| formula | symmetry | case | theory | remark | surface energy per unit area [J/m2] |
|---|---|---|---|---|---|
| Rb2ReBr6 | Fm-3m | (110) surface, 11.1 Å film | PET-OMat-S (machine-learned potential) | not the ground state | 0.1 |
| Y5N | R-3m | (11-20) surface plane, 5.2 Å thick | HSEsol | doubtful: it includes the strain energy of another functional's geometry | 1.3 |
| Al7Zn2 | P-31m | (10-10) surface plane, 4.2 Å thick | MACE-MPA-0 (machine-learned potential) | - | 0.8 |
| FeFr3F6 | Fm-3m | (110) surface plane, 13.5 Å thick | r2SCAN+rVV10 | - | 0.3 |
| PdMg3 | P63/mmc | (11-20) surface plane, 6.9 Å thick | r2SCAN+SOC | doubtful: it includes the strain energy of another functional's geometry | 0.9 |
| V4NiGa | Cmmm | (010) surface, 12.4 Å film | DFT-PBEsol | - | 3.5 |
| YK2O6I | Fm-3m | (110) surface plane, 5.8 Å thick | DFT-PBEsol | - | 1.1 |
| Cu2SiSe3 | Cc | (010) surface plane, 17.4 Å thick | DFT (LDA) | doubtful: it includes the strain energy of another functional's geometry | 0.6 |
| VHfO4 | Pmmm | (001) surface plane, 10.0 Å thick | MACE-MPA-0 (machine-learned potential) | - | 0.4 |
| Sr4CaS5 | I4/mmm | (100) surface, 8.4 Å film | r2SCAN+rVV10 | - | 1.0 |
| MgCN2 | P63/mmc | (11-20) surface plane, 6.5 Å thick | SCAN+rVV10 | doubtful: it includes the strain energy of another functional's geometry | 0.9 |
| Ga4Ca | I4/mmm | (100) surface plane, 10.8 Å thick | PET-MAD-S 1.6 (machine-learned potential) | - | 0.7 |